DFT results

LAK on r2SCAN geometries gives an In atom (bonded to 6 O at 2.10 to 2.28 Å) in amorphous multicomponent oxide with In, Ga and Zn cations in a mole ratio of 3:1:1 (undefected host, quenched structure no. 3) (remark: such values missed their lab check, which had only other elements; a learned potential made the glass) a ¹¹⁵In NQCC (C_Q) of -210 MHz.
HSE06 on r2SCAN geometries predicts that an In atom (bonded to 5 O; 3.14 Å from the defect) at interstitial H (charge -1; as H on metal; nearest metals In at 1.9 Å, In at 2.0 Å, In at 2.9 Å, In at 3.1 Å and In at 3.1 Å) in am-In2O3 (remark: such values missed their lab check, which had only other elements; a learned potential made the glass; usually not the lowest form at this charge) has a ¹¹⁵In NQCC (C_Q) of 147 MHz.